Calculated properties

- Nb in place of one Ti atom 4.6 Å below the Si/Ti-terminated C54-TiSi2(131) surface, axes a < b < c: rev-vdW-DF2 (remark: this method missed its lab check on pure metals) substitution energy (Nb taken from solid Nb, Ti returned to solid Ti) 0.02 eV
- Sc_Rh in RhSi(011) (structure type MnP, Si termination, depth 0.5 Å), off-site relaxation of Sc, indices for a cell with b < a < c: RPBE on rescaled rev-vdW-DF2 geometries (remark: the same calculation in rev-vdW-DF2 missed its lab check on pure metals) substitution energy (Sc taken from solid Sc, Rh returned to solid Rh) 0.56 eV, segregation energy (from the like site 3.3 Å deep, negative if this site is favored) -0.41 eV
- Pd in place of one Al atom in the top plane of the Al/Rh-terminated RhAl(110) surface: rev-vdW-DF2 (remark: this method missed its lab check on pure metals) substitution energy (Pd taken from solid Pd, Al returned to solid Al) 1.95 eV, segregation energy (from the like site 4.3 Å deep, negative if this site is favored) -0.55 eV
- one Zr dopant atom occupying a lattice site in the surface plane of FM Ni(111): RPBE on rescaled rev-vdW-DF2 geometries (remark: the same calculation in rev-vdW-DF2 missed its lab check on pure metals) substitution energy (Zr taken from solid Zr, Ni returned to ferromagnetic solid Ni) -1.36 eV, segregation energy (from the like site 4.0 Å deep, negative if this site is favored) -0.55 eV
- Nb in place of one Ti atom 0.8 Å below the Si/Ti-terminated TiSi(210) surface, axes b < c < a: rev-vdW-DF2 (remark: this method missed its lab check on pure metals) substitution energy (Nb taken from solid Nb, Ti returned to solid Ti) 0.21 eV, segregation energy (from the like site 5.1 Å deep, negative if this site is favored) -0.06 eV
- substitutional Ir at a lattice site 0.7 Å below the stepped Rh(211) surface: BEEF-vdW on rescaled rev-vdW-DF2 geometries (remark: the same calculation in rev-vdW-DF2 missed its lab check on pure metals) substitution energy (Ir taken from solid Ir, Rh returned to solid Rh) 0.06 eV, segregation energy (from the like site 4.5 Å deep, negative if this site is favored) 0.11 eV
- Ir_Ni defect 3.3 Å beneath the Ni/Si-terminated (010) surface of NiSi, axes chosen so that b < a < c: BEEF-vdW on rescaled rev-vdW-DF2 geometries (remark: the same calculation in rev-vdW-DF2 missed its lab check on pure metals) substitution energy (Ir taken from solid Ir, Ni returned to ferromagnetic solid Ni) -0.36 eV, segregation energy (from the like site 5.0 Å deep, negative if this site is favored) -0.01 eV
- As substituted for one Ta atom 3.3 Å beneath the N-terminated (10$\bar{1}$1) surface of ε-TaN: rev-vdW-DF2 (remark: this method missed its lab check on pure metals) substitution energy (As taken from gaseous AsH3 minus 3/2 H2, Ta returned to solid Ta) 3.53 eV
- B on Ti's site in amorphous Ti38B25N37, mean over sites: RPBE on r²SCAN geometries (remark: not checked against measurements; a learned potential made the glass) substitution energy (against bulk B and bulk Ti) 2.89 eV
- Ti-site K in amorphous Ru₅₀Ti₅₀, mean over sites: PBEsol on r²SCAN geometries (remark: not checked against measurements; a learned potential made the glass; only 1 site gave a value) substitution energy (against bulk K and bulk Ti) 5.43 eV
- H_Ru defect 4.6 Å below the Ru(10$\bar{1}$0) surface, including vacancy formation, with H sitting at the side of the vacancy: BEEF-vdW on rescaled rev-vdW-DF2 geometries (remark: the same calculation in rev-vdW-DF2 missed its lab check on pure metals) substitution energy (H taken from gaseous ½ H2, Ru returned to solid Ru) 2.63 eV
- S_Mo in MoSi$_{2}$(10$\bar{1}$1) (hexagonal, Si termination, site depth 1.2 Å), off-site relaxation of S: BEEF-vdW on rescaled rev-vdW-DF2 geometries (remark: the same calculation in rev-vdW-DF2 missed its lab check on pure metals) substitution energy (S taken from gaseous H2S minus H2, Mo returned to solid Mo) 0.86 eV, segregation energy (from the like site 4.6 Å deep, negative if this site is favored) -3.36 eV
- substitutional W on one Al site 2.9 Å below the Al-terminated NiAl(100) surface: BEEF-vdW on rescaled rev-vdW-DF2 geometries (remark: the same calculation in rev-vdW-DF2 missed its lab check on pure metals; the clean slab may be magnetic) substitution energy (W taken from solid W, Al returned to solid Al) 2.38 eV
- Sc in place of one Mo atom 4.6 Å below the Mo(100) surface: r²SCAN+rVV10 on rescaled rev-vdW-DF2 geometries (remark: the same calculation in rev-vdW-DF2 missed its lab check on pure metals) substitution energy (Sc taken from solid Sc, Mo returned to solid Mo) 0.50 eV
- Be_Ta substitutional defect in amorphous TaC, site-averaged: RPBE on r²SCAN geometries (remark: not checked against measurements; a learned potential made the glass) substitution energy (against bulk Be and bulk Ta) 2.07 eV
- In_W substitutional defect in amorphous W$_{4}$N, site-averaged: PBEsol on r²SCAN geometries (remark: not checked against measurements; a learned potential made the glass) substitution energy (against bulk In and bulk W) 1.30 eV
- Zr on Ta's site in amorphous TaC, mean over sites: RPBE on r²SCAN geometries (remark: not checked against measurements; a learned potential made the glass) substitution energy (against bulk Zr and bulk Ta) -0.61 eV
- single Zr-for-Ni substitution (site depth 4.4 Å) in Ni-terminated δ-Ni$_{2}$Si(100), axes chosen so that b < a < c: r²SCAN+rVV10 on rescaled rev-vdW-DF2 geometries (remark: the same calculation in rev-vdW-DF2 missed its lab check on pure metals; the clean slab may be magnetic) substitution energy (Zr taken from solid Zr, Ni returned to ferromagnetic solid Ni) 0.82 eV
- Si-terminated ZrSi$_{2}$(021) with one Zr atom 4.3 Å below the surface replaced by Ti, b > a > c: RPBE on rescaled rev-vdW-DF2 geometries (remark: the same calculation in rev-vdW-DF2 missed its lab check on pure metals) substitution energy (Ti taken from solid Ti, Zr returned to solid Zr) 0.59 eV, segregation energy (from the like site 4.6 Å deep, negative if this site is favored) 0.06 eV
- Zn_Ti substitutional defect in amorphous Ti$_{47}$N$_{33}$O$_{20}$, site-averaged: PBEsol on r²SCAN geometries (remark: not checked against measurements; a learned potential made the glass) substitution energy (against bulk Zn and bulk Ti) 3.66 eV
- Si in place of one N atom in the top plane of the TiN(100) surface, Si relaxes off the site: BEEF-vdW on rescaled rev-vdW-DF2 geometries (remark: the same calculation in rev-vdW-DF2 missed its lab check on pure metals) substitution energy (Si taken from solid Si, N returned to gaseous NH3 minus 3/2 H2) 1.63 eV
- substitutional Mg at a top-layer Si site of the Si/Ti-terminated Ti$_{5}$Si$_{3}$(0001) surface, off-site relaxation of Mg: RPBE on rescaled rev-vdW-DF2 geometries (remark: the same calculation in rev-vdW-DF2 missed its lab check on pure metals; not fully relaxed) substitution energy (Mg taken from solid Mg, Si returned to solid Si) 1.90 eV
- Si-terminated Mo$_{3}$Si(110) with one Mo atom 2.4 Å below the surface replaced by Pd: r²SCAN+rVV10 on rescaled rev-vdW-DF2 geometries (remark: the same calculation in rev-vdW-DF2 missed its lab check on pure metals) substitution energy (Pd taken from solid Pd, Mo returned to solid Mo) 0.98 eV, segregation energy (from the like site 4.1 Å deep, negative if this site is favored) -0.42 eV
- H in place of one Ti atom in the top plane of the Ti(0001) surface, H sits at the side of the vacancy, whose formation is included: BEEF-vdW on rescaled rev-vdW-DF2 geometries (remark: the same calculation in rev-vdW-DF2 missed its lab check on pure metals; magnetic, but relaxed without spin; metastable, as the impurity lies lower away from the site) substitution energy (H taken from gaseous ½ H2, Ti returned to solid Ti) 0.16 eV, segregation energy (from the like site 4.5 Å deep, negative if this site is favored) -1.40 eV